[rev-vdW-DF2] CO2_ad on the NiAl(110) facet terminated by both Al and Ni and already bearing CO at a surface density of 8.5 nm⁻², supercell area of 0.94 nm² (remark: this method missed its lab check on clean surfaces): surface binding energy of the adsorbate, Eb (negative if bound) = -0.19 eV
[PBEsol on r2SCAN geometries] CdSe (cadmium selenide) (P63mc, hexagonal), slip by 1/3[-12-10] on (10-10), slip between atomic layers separated by 2.51 Å (remark: not checked against measurements): γus (normal and lateral relaxation) = 465 mJ/m²
[rev-vdW-DF2//r2SCAN+rVV10] clean (0001) facet of Ru, reaction [C6H6N]* + HfCp2Cl2 → Cl* + [C6H6N]Hf(C5H5)2Cl* (HfCp2Cl2 = dichlorobis(cyclopentadienyl)hafnium) at a full inhibitor layer of aniline (bound by aniline → C6H6N* + ½ H2; 1.9 per nm²), surface cell area 1.57 nm² (remark: not checked against measurements): ΔE‡ relative to the separated reactants = -0.51 eV, activation barrier from the adsorbed state = 0.31 eV, E(adsorbed products) − E(separated reactants) = -1.13 eV
[ωB97M-V//ωB97X-D3(BJ)] gas-phase SH⁺ formation via e⁻ + Sn(SH)4 → Sn(SH)3 + SH⁺ + 2e⁻ (remark: not checked against measurements): thermochemical onset at 0 K = 13.28 eV
[r²SCAN] low-density a-InGaZnO4 (ρ = 5.53 g/cm³), O atom (bonded to 1 In, 2 Ga and 1 Zn; 3.51 Å from the defect) at an O vacancy (charge 0; the missing O was bonded to 2 In and 1 Ga; nearest metals In at 1.5 Å, Ga at 1.7 Å, In at 2.5 Å, Zn at 3.2 Å and In at 3.5 Å) (remark: such values missed their lab check; a learned potential made the glass): ¹⁷O quadrupole coupling constant (C_Q) = -3.60 MHz, quadrupole asymmetry parameter η = 0.63
[HSE06//r2SCAN+rVV10] hydroxylated anatase TiO2(001), with 4.7 terminal OH per nm², after replacing 3.1 OH per nm² by F, removal of one surface atom as TiF4(g), 1.28 nm² cell (remark: not checked against measurements; a rebuilt layer, which a real surface needn't reach; an upper bound): lowest-energy removal cost among the sites examined, any ligands taken off the surface = 5.80 eV
[ωB97M-V/SMD//B3LYP-D4] Nb–O bond cleavage in NbO(OH)2-ONbO(OH)2 (a cluster model of Nb2O5) by OH⁻ in aqueous solution, 3 extra explicit H2O, [etchant] = 1 M, hydrolysis pathway (remark: this method missed its lab check; includes the metal's uptake of water; the metal may hold too few waters; forms with a further bridge, which can be much lower, were left out): ΔE_elec of the reactant complex vs. separated reactants = -175.7 kJ/mol, TS electronic energy relative to free reactants (Nb-O bond breaking) = -114.3 kJ/mol, electronic energy of the post-reaction complex with respect to the separated reactants = -115.6 kJ/mol
[HSE06 (partly with r2SCAN force constants) + T-matrix and Boltzmann transport] zinc-blende aluminum phosphide (F-43m, cubic), interstitial Si, charge +2, defect conc. 1E20 cm-3, w/o free-carrier scattering (remark: the same calculation in r2SCAN missed its lab check on dopants that give free carriers; the defect's scattering is probably a little low; rough, as an atom is too loosely held to be harmonic): κL reduction at 300 K = 63 %, added lattice thermal resistivity Δ(1/κL) at 300 K = 16 m K/kW
[scalar-relativistic MP2] an isolated pair of neutral Cr and Ba atoms, lowest electronic state found, head-on collision, by centre-of-mass energy (remark: not checked against measurements; less sure, as one determinant describes the pair poorly; far from CCSD(T), as second order isn't enough): distance of closest approach at 10 eV = 1.622 angstrom
[GGA-PBEsol] wurtzite Zn0.67Mg0.33O with Ge on 2.08% of the cation sites and compensating vacancies on 2.08% of the cation sites, stress-free, one quasi-random Zn30Mg16GeO48 cell, uniform polarization reversal through the layered hexagonal structure (remark: not checked against measurements): barrier height for polarization switching = 45.0 meV per formula unit, energy of the switched state relative to the initial state, with the dopant sites unchanged = 4.4 meV per formula unit, spontaneous polarization Ps (half the switched charge along c) = 80.8 μC/cm2
[HSE] α-quartz SiO2 (P3221), interstitial Ir, charge +1, spin 1, about C2 symmetry, nucleus: O with 2 Si at 1.61 Å, 3.45 Å from the atom with the most spin, mean of 2 alike: isotropic hyperfine interaction with the oxygen-17 nucleus = -1.13 MHz, A_dip(¹⁷O) (A∥ = A_iso + 2A_dip) = -0.54 MHz, ¹⁷O quadrupolar coupling constant CQ = -5.40 MHz, η = 0.16, Voronoi atomic spin population ρ = 0.008 electrons, l = 1 component of the spin population in the atom's PAW sphere = 0.003 electrons
[CCSD(T)//PBE0-D3(BJ)] gas-phase reaction GaH2(OSiMe3) → GaH + SiMe3(OH) (remark: not checked against measurements): single-step enthalpy barrier at 298 K = 238.8 kJ/mol
[ωB97X-D3(BJ)] gaseous NiCl2(NHMe2)⁻, doublet, anion of: dichloro(dimethylamine)nickel: ZPVE = 2.637 eV
[r2SCAN on HSE06 geometries] GaN (gallium nitride), vacancy–O defect pair (V_Ga–O_N), charge 0, spin 1, about Cs symmetry, nucleus: Ga with 4 N at 1.92 to 1.95 Å, 1.92 Å from the atom with the most spin, mean of 2 alike, the lower in isotropic coupling's size of 2 such (remark: the ground state is unsure): e²qQ/h for ⁶⁹Ga = 10.3 MHz, Voronoi atomic spin population ρ = -0.006 electrons
[ωB97M-V//ωB97X-D3(BJ)] insertion Al(CH3)2Cl(g) + SiCl2(g) → Al(SiCl2CH3)(CH3)Cl(g): reaction enthalpy ΔHr (298 K) = -135.7 kJ/mol, Gibbs free energy of the products relative to the reactants at 100 °C and 1 bar = -77.2 kJ/mol, Gibbs free energy of the products relative to the reactants at 200 °C and 1 bar = -60.7 kJ/mol, Gibbs free energy of the products relative to the reactants at 300 °C and 1 bar = -44.3 kJ/mol, Gibbs free energy of the products relative to the reactants at 400 °C and 1 bar = -28.0 kJ/mol
[r²SCAN] Li2RhAl (F-43m) (remark: not checked against measurements): Sharvin conductance per unit area through the (001) plane = 0.804 ×10¹⁵ S/m², Sharvin conductance per unit area through the (110) plane = 0.760 ×10¹⁵ S/m², Sharvin conductance per unit area through the (111) plane = 0.766 ×10¹⁵ S/m², ballistic conductance per area, mean over all planes = 0.780 ×10¹⁵ S/m²
[r²SCAN] B-doped wurtzite AlN with B on 8.33% of cation sites, (0001) film, equibiaxial strain +1%, one SQS realization, cell contents Al44B4N48 (remark: the same calculation in r2SCAN+rVV10 missed its lab check): kt^2 = 7.2 %
[rev-vdW-DF2] the reaction cyclo[CCHCHCHCH]* → cyclo[CCHCCHCH]* + H* on N-terminated ε-TaN(10-11): breaking C-H bond distance at the TS = 1.76 angstrom, imaginary frequency of the transition state (magnitude, rigid slab) = 728 1/cm, transition-state net Bader charge of the adsorbate = -1.16 e, zero-point energy correction to the forward activation energy = -0.22 eV
[r2SCAN-D4//ωB97X-D3(BJ)] gaseous RuO2(NH2O)(OH): E(triplet) − E(singlet) = 31.1 kJ/mol
[CCSD(T)//ωB97X-D3(BJ)] PBr + Br⁻ channel of DEA to gaseous PBr2 (remark: not checked against measurements): thermochemical onset at 0 K = -0.69 eV
[r2SCAN + Landauer transport] asymmetric 48.2° grain boundary (5 -7 1)/(-1 -1 1) (Σ15) in fcc Rh (remark: this method missed its lab check; a lower structure may exist): Sharvin-corrected specific resistance = 0.432 fΩ m², mean electron reflection probability for incidence from the (5 -7 1) grain = 50.8 %, mean electron reflection probability for incidence from the (-1 -1 1) grain = 48.3 %, ballistic Landauer conductance per unit area = 1.146 ×10¹⁵ S/m²
[GGA-PBEsol] Be-doped tetragonal (P42/nmc) HfO2 with Be on 3.12% of cation sites and compensating vacancies on 1.56% of O sites, film constrained in plane to the (001) net of the polar phase, biaxially strained by 0%, own lowest-energy orientation, alloy modeled by one Hf31BeO63 SQS (remark: not checked against measurements; the tetragonal cell is distorted, and is tetragonal only on average): average high-frequency dielectric constant ε∞ = 5.04
[r2SCAN+rVV10] bare, unpassivated (110) RuAl, surface Ru atom (bonded to 6 Al and 4 Ru, and to 2 C of the adsorbate; 0.2 Å above the adsorbate-free surface's top heavy atom; one of 2 alike) beside intact adsorbed CpH, surface coverage 1.00 nm⁻²: length of the shortest ruthenium–aluminum bond = 2.56 angstrom, largest bond length d(Ru–Al) = 2.69 angstrom, minimum bond distance r_min(Ru–Ru) = 2.94 angstrom, longest Ru-Ru bond distance = 3.11 angstrom, shortest surface–adsorbate Ru–C distance = 2.19 angstrom, Ru-C bond length to adsorbate (max) = 2.26 angstrom
[r²SCAN] β-silicon nitride, O–O defect pair (O_i–O_i), charge 0, C1 symmetry, local vibrational mode: the highest of 2 found about its light atoms, mainly a stretch of N-N (remark: further local modes may be missing): fraction of the mode's kinetic energy localized on the defect's N atom = 0.54, fraction of the mode's kinetic energy on one N atom 1.24 Å from the defect N atom = 0.45, angle between the c axis and the displacement of the defect N atom = 87 deg
[RPBE//r2SCAN+rVV10] AlN(10-10), with one NH2 on each top Al and one H on each top N, after adsorbing 4.3 HF per nm², removal of one surface atom as AlF3(g), 0.93 nm² supercell (remark: not checked against measurements; an upper bound): lowest-energy removal cost among the sites examined, any ligands taken off the surface = 6.42 eV
[ωB97M-V//ωB97X-D3(BJ)] gas-phase dissociative ionization e⁻ + 1-C4H8 → C2H5 + C2H3⁺ + 2 e⁻, parent molecule: 1-butene: thermochemical onset at 0 K = 12.70 eV
[rev-vdW-DF2] the reaction SiH3F* → SiH2F* + H* on Si/Ti-terminated C54-TiSi2(131) (axes a < b < c): breaking Si-H bond distance at the TS = 2.05 angstrom, imaginary frequency of the transition state (magnitude, rigid slab) = 549 1/cm, transition-state net Bader charge of the adsorbate = -0.80 e, zero-point energy correction to the forward activation energy = -0.08 eV
[B2GP-PLYP-D3(BJ)//ωB97X-D3(BJ)] the gas-phase dissociative electron attachment e⁻ + GeH3(OtBu) → GeH3 + OtBu⁻ (remark: not checked against measurements): thermochemical onset at 0 K = 2.00 eV
[PBEsol + transition-state theory with r2SCAN vibrations] Cu adatom on the mixed Al–Cu termination of C2/m CuAl(20-1), ideal cut, cell with β = 125° (remark: the same calculation in r2SCAN missed its lab check on pure metals' adatoms; a lower path may exist; a lower form of the defect may exist; another, rearranged cut of this plane is lower; this ideal face wouldn't be stable in equilibrium): base-10 logarithm of the defect diffusion coefficient (cm²/s) across [0-10] at 300 °C = -13.8, log10(δD_s / cm³ s⁻¹) at 100 °C across [0-10], stoichiometric crystal = -31.9, log10(δD_s / cm³ s⁻¹) at 300 °C across [0-10], stoichiometric crystal = -24.0, log10(δD_s / cm³ s⁻¹) at 400 °C across [0-10], stoichiometric crystal = -21.8
[vdW-DF2] SiMe2(NMe2)2 adsorbed on Co(0001), with a full layer of H in fcc hollows, coverage 1.19 per nm², intact (remark: not checked against measurements; at best metastable, as a reacted form is lower in r2SCAN+rVV10): adsorption energy, negative when adsorption is favourable = -0.58 eV
[GGA-PBEsol] GaAs (F-43m), ordered alloy with P on 1 of 4 As sites, neutral Ga4As3P cell of symmetry P-43m, in tension along [111], other stresses relaxed: true tensile stress σ at ε = 15% = 13.5 GPa, true tensile stress σ at ε = 16% = 13.5 GPa, true tensile stress σ at ε = 17.5% = 13.4 GPa, true tensile stress σ at ε = 20% = 12.3 GPa
[RPBE ΔSCF on r2SCAN+rVV10 geometries] gaseous N,N'-dimethylacetamidine (HMe-amd), N atom (bonded to 2 C), single molecule in vacuum: N 1s photoelectron peak position on a vacuum-referenced binding-energy scale calibrated with one experimental line = 403.03 eV, ΔBE(N 1s) vs. gas-phase NH3 (reference N bonded to 3 H) = -2.49 eV